Calculated properties

Task: estimate the r2SCAN+rVV10 result for the (100) surface of Cu2SnSe2S (space group Cmc21).
Answer: valence band maximum below the vacuum level 4.87 eV

Q: What does r2SCAN give for the (111) surface of B-Nb2O5 (space group C2/c)?
A: The valence band maximum below the vacuum level is 7.66 eV.
As measured, Nb2O5 (phase not stated) has an ionisation energy of 7.79 eV.

Task: estimate the r2SCAN result for Ba3GeO5(101) (space group No. 140).
Answer: valence band maximum below the vacuum level 4.31 eV

Q: What does r2SCAN give for Bi4MgO9(11-1) (space group No. 13)?
A: The valence band maximum below the vacuum level is 6.53 eV.